Zn3Ga3Al (R-3), neutral Zn antisite on the Ga site (Zn(Ga)), 28 atoms per supercell / r²SCAN+SOC / density of states within about 0.4 eV of the Fermi energy 0.271 states/eV per atom
MnFeNi14 (P4/mmm), neutral vacancy on the Ni sublattice (V(Ni)) (site 3 of 5), 32 atoms per supercell / GGA-PBEsol / density of states within about 0.4 eV of the Fermi energy 1.312 states/eV per atom / degree of spin polarisation around E_F -46.48 % / total magnetization of the cell 28.67 μ_B / largest atomic spin magnetic moment 3.093 μ_B
Mn7Co (Fm-3m), Ga substitutional on Co (Ga(Co)), 1/4 substitution / GGA-PBEsol (remark: doubtful) / density of states within about 0.4 eV of the Fermi energy 1.265 states/eV per atom / degree of spin polarisation around E_F 6.08 % / total magnetization of the cell 6.199 μ_B / largest atomic spin magnetic moment 1.089 μ_B
ZrRh8Sb2 (Immm), neutral H interstitial, 33-atom cell / vdW-DF-cx / density of states within about 0.4 eV of the Fermi energy 0.785 states/eV per atom
YRuAl11 (P-1), neutral vacancy on the Al sublattice (V(Al)) (next to 12 Al, 1 Ru and 1 Y), 26 atoms per supercell / r²SCAN / density of states within about 0.4 eV of the Fermi energy 0.368 states/eV per atom
In2BSb3 (I-4m2), Bi substitutional on Sb (Bi(Sb)) (next to 2 B), 1/15 substitution / HISS / density of states within about 0.4 eV of the Fermi energy 0.045 states/eV per atom
Ca2YAu3 (C2/m) / HSE06 / density of states within about 0.4 eV of the Fermi energy 0.525 states/eV per atom
TiCo4Pt (F-43m) / GGA-PBEsol / density of states within about 0.4 eV of the Fermi energy 1.300 states/eV per atom / degree of spin polarisation around E_F -59.59 % / largest atomic spin magnetic moment 1.478 μ_B
Ti2V10Cr3Mo (Pmmm) / GGA-PBEsol / density of states within about 0.4 eV of the Fermi energy 1.432 states/eV per atom / isotropic shear modulus μ (Hill approximation) 39.40 GPa / polycrystalline Young's modulus (Hill) 111.0 GPa / Γ-point frequency of the computational cell's topmost phonon branch 300.8 cm^-1 / energy of mixing ΔE_mix (reference states: TiV5Mo2 and TiV5Cr2, both in space group I4/mmm) 2.040 meV atom⁻¹ / Hill-averaged Poisson ratio 0.408
ordered Sn0.375Ge0.625 (Pmm2) / vdW-DF2 / density of states within about 0.4 eV of the Fermi energy 0.103 states/eV per atom
Sc2PtPd (Fm-3m), neutral Pd antisite on the Pt site (Pd(Pt)), 32 atoms per supercell / TM / density of states within about 0.4 eV of the Fermi energy 0.665 states/eV per atom
MgY2In9 (P4/mmm), neutral vacancy on the In sublattice (V(In)) (site 1 of 4), 24 atoms per supercell / HSE12s / density of states within about 0.4 eV of the Fermi energy 0.393 states/eV per atom
Ni2AuCuN (P4/mmm) / TASK / density of states within about 0.4 eV of the Fermi energy 0.528 states/eV per atom
Hf5TiN5 (C2/m) / BEEF-vdW / density of states within about 0.4 eV of the Fermi energy 0.407 states/eV per atom
SrCu2O3 (Cmmm), N substituting for O (3-fold site), 1 in 18 / SCAN+rVV10 / density of states within about 0.4 eV of the Fermi energy 0.321 states/eV per atom
TaIr2Cu (P4/mmm) / r²SCAN / density of states within about 0.4 eV of the Fermi energy 0.262 states/eV per atom
Hf3TiV2Si4Ge2 (Pmm2) / LDA / density of states within about 0.4 eV of the Fermi energy 0.739 states/eV per atom
ScZr4N (P-1), neutral interstitial H (H(i)), 36 atoms per supercell / r²SCAN / density of states within about 0.4 eV of the Fermi energy 0.846 states/eV per atom
TaWO4 (Cm), neutral W antisite on the Ta site (W(Ta)), 36 atoms per supercell / HSE12s / density of states within about 0.4 eV of the Fermi energy 0.157 states/eV per atom
Mo2AsP (P-6m2), neutral Mo-on-As antisite, 36-atom cell / N12 / density of states within about 0.4 eV of the Fermi energy 0.493 states/eV per atom
V2Cu (Fmmm) / BEEF-vdW / density of states within about 0.4 eV of the Fermi energy 0.953 states/eV per atom
SrCaCu4Al6 (P6/mmm) / r²SCAN (remark: doubtful) / density of states within about 0.4 eV of the Fermi energy 0.297 states/eV per atom
Hf2VRh5 (Pbam) / GGA-PBEsol / density of states within about 0.4 eV of the Fermi energy 0.755 states/eV per atom
A15 Mo3Pt (Pm-3n), Ga substituting for Mo, 1 in 24 / HSE06 / density of states within about 0.4 eV of the Fermi energy 0.711 states/eV per atom